| compound | system | theory | remark | d_O–O [angstrom] | maximum harmonic wavenumber ν̃_max of the defect atoms, host held fixed [1/cm] | average Bader charge of those O atoms [e] |
|---|---|---|---|---|---|---|
| molecular O2 at an interstitial site in a-InGaZnO4 | charge -1, as a superoxide ion, with O bonded to In at 2.32 Å, In at 2.45 Å, and O bonded to In at 2.32 Å | DFT (r2SCAN) | a learned potential made the glass | 1.323 | 1163 | -0.38 |